First-principles data

Calculations on TiZnO₃ in Imma, #74 with PBE0 yield a calculated band gap of 4.9 eV. Experimentally, TiZnO3 (R-3) has a band gap of 3.1 eV.
With r²SCAN, we obtain for AuY₂KO₄(0001) surface in P3̄m1, #164 (remark: may be polar) a surface energy of 1.8 J/m².
Calculations on Li12Fe16SiO32 in P-43m with r²SCAN+U yield a formation energy of -1.9 eV per atom.
Calculations on IrAl₃Sc₂Ba₆O₁₅ in P6̄m2, #187 with HSE06 yield a calculated least direct gap of 2.55 eV and a calculated band gap with spin-orbit coupling of 1.84 eV.
Calculations on K3SiF7 in P4/mbm with r²SCAN yield a volume of 15 Å³ per atom.
With r²SCAN+rVV10, we obtain for AcNaTe₂ in R3̄m, #166 a density of 5.77 g/cm³, an energy above competing phases of -18 meV/atom and a cohesive energy of 4.13 eV/atom.
Calculations on wurtzite BeTe in P6₃mc, #186 with r²SCAN+rVV10 yield a formation energy of -0.5 eV per atom.
Calculations on Mg₂Sr₂Li₂SiTeSe₂ in P3̄m1, #164 with r²SCAN yield a shear modulus of 31 GPa and a Young's modulus of 75 GPa.